First-principles data

In5Ga3TeSe7 in P3m1, Al substituting for In (site 5 of 5), 1 in 15 / r²SCAN+rVV10 / substitution energy: -0.4 eV
HgSnBi2 in Fm-3m, no. 225, Ga_{Sn}, 1 in 8 / r²SCAN+SOC (remark: doubtful) / substitution energy: -0.1 eV
lautite (CuAsS), Br_{S}, 1 in 8 / LDA / substitution energy: 0.7 eV
InClBr2 in P1, no. 1, Te_{Cl} (site 2 of 2), 1 in 8 / MACE-MPA-0+D3(BJ) (machine-learned potential) / substitution energy: 2.4 eV